Calculated properties

gaseous Zn(NHtBu) (name: (tert-butylamido)zinc) was studied in PBE0-D3(BJ)//ωB97X-D3(BJ) (remark: not checked against measurements), where its IE_v equals 7.44 eV, its EA (vertical) equals 1.03 eV, its adiabatic EA equals 1.21 eV and its E(neutral) − E(anion) at the anion's equilibrium geometry equals 1.46 eV.

gaseous SiCl3(NHtBu) (name: (tert-butylamino)trichlorosilane) was studied in r2SCAN-D4//ωB97X-D3(BJ) (remark: not checked against measurements), where its IE_v equals 9.05 eV, its adiabatic ionization energy (AIE) equals 8.58 eV, its adiabatic EA equals 0.40 eV and its E(neutral) − E(anion) at the anion's equilibrium geometry equals 2.45 eV.

gaseous RuHCl3 (name: trichlorohydridoruthenium) was studied in B2GP-PLYP-D3(BJ)//ωB97X-D3(BJ) (remark: not checked against measurements; a ground state's spin is unsure), where its IE_v equals 9.31 eV and its IE_ad (rearranged cation structure) equals 9.60 eV.

gaseous LaS (name: lanthanum monosulfide) was studied in CCSD(T)//ωB97X-D3(BJ) (remark: not checked against measurements), where its IE_v equals 5.60 eV, its adiabatic ionization energy (AIE) equals 5.56 eV, its EA (vertical) equals 1.35 eV, its adiabatic EA equals 1.38 eV and its E(neutral) − E(anion) at the anion's equilibrium geometry equals 1.40 eV.

Within ωB97M-V//ωB97X-D3(BJ), gaseous n-C3F7 (name: heptafluoropropyl radical) (remark: not checked against measurements) is found to have an IE_v of 10.25 eV, an EA (vertical) of 1.00 eV and an E(neutral) − E(anion) at the anion's equilibrium geometry of 3.05 eV.

Within B2GP-PLYP-D3(BJ)//ωB97X-D3(BJ), gaseous MoMeF2 (name: difluoro(methyl)molybdenum) (remark: not checked against measurements) is found to have an IE_v of 8.80 eV, an adiabatic ionization energy (AIE) of 8.43 eV, an adiabatic EA of 1.04 eV and an E(neutral) − E(anion) at the anion's equilibrium geometry of 1.85 eV.

gaseous PbF (name: lead monofluoride) was studied in B2GP-PLYP-D3(BJ)//ωB97X-D3(BJ) (remark: not checked against measurements), where its IE_v equals 7.56 eV, its adiabatic ionization energy (AIE) equals 7.50 eV, its EA (vertical) equals 0.83 eV, its adiabatic EA equals 0.93 eV and its E(neutral) − E(anion) at the anion's equilibrium geometry equals 0.97 eV.

gaseous MoF4(OH) (name: tetrafluoro(hydroxo)molybdenum) was studied in CCSD(T)//ωB97X-D3(BJ) (remark: not checked against measurements; a large triples correction), where its IE_v equals 10.03 eV.

Within CCSD(T)//ωB97X-D3(BJ), gaseous GaMeCl (name: chloro(methyl)gallium) (remark: not checked against measurements) is found to have an IE_v of 8.09 eV, an adiabatic ionization energy (AIE) of 6.99 eV, an EA (vertical) of 1.46 eV, an adiabatic EA of 1.93 eV and an E(neutral) − E(anion) at the anion's equilibrium geometry of 2.33 eV.

Within B2GP-PLYP-D3(BJ)//ωB97X-D3(BJ), gaseous BrCl (name: bromine monochloride) (remark: not checked against measurements) is found to have an IE_v of 10.83 eV, an adiabatic ionization energy (AIE) of 10.77 eV, an EA (vertical) of 1.09 eV, an adiabatic EA of 2.59 eV and an E(neutral) − E(anion) at the anion's equilibrium geometry of 4.07 eV.

gaseous SiF(NMe2)2 (name: bis(dimethylamido)fluorosilicon) was studied in ωB97M-V//ωB97X-D3(BJ) (remark: not checked against measurements), where its IE_v equals 7.22 eV, its adiabatic ionization energy (AIE) equals 5.74 eV, its EA (vertical) equals 0.55 eV, its adiabatic EA equals 1.43 eV and its E(neutral) − E(anion) at the anion's equilibrium geometry equals 2.04 eV.

gaseous MnCpF (name: (cyclopentadienyl)fluoromanganese) was studied in PBE0-D3(BJ)//ωB97X-D3(BJ) (remark: not checked against measurements), where its IE_v equals 8.36 eV, its adiabatic ionization energy (AIE) equals 8.12 eV and its EA (vertical) equals 0.14 eV.